## IrCu in P-6m2
PET-OMAD-S (machine-learned potential) results
C44: 67.77 GPa
νH: 0.329
polycrystalline longitudinal elastic wave velocity vl: 4.810 km s⁻¹
polycrystalline transverse sound velocity: 2.429 km s⁻¹
Debye temperature derived from elastic moduli: 345.1 K

## IrTi3Si4 in Pm
PET-OMat-S (machine-learned potential) results
mean atomic volume: 14.5 A^3/atom

## Zn3Cd4MgO8 in Pm, -2.4% strain applied along the [001] axis
LDA results
mean atomic volume: 13.2 A^3/atom

## B4N3As in P-6m2
RPBE+D3 results
E_f: 0.31 eV atom⁻¹